{"formula": "LiLaAg2", "sg": "P4/mmm", "xc": "PW91", "E_f [eV atom⁻¹]": -0.13}
{"formula": "TlAgSe", "sg": "P4/mmm", "case": "at 15 GPa", "xc": "r2SCAN", "theoretical band gap [eV]": 0.00}
{"formula": "Na₃Cl₂Br", "sg": "P6̄m2", "xc": "PBEsol", "E_f [eV atom⁻¹]": -1.75}
{"formula": "Sr₂MgWO₆", "sg": "P4/mbm", "xc": "MACE-MPA-0 (machine-learned potential)", "mean atomic volume [Å³/atom]": 13.1}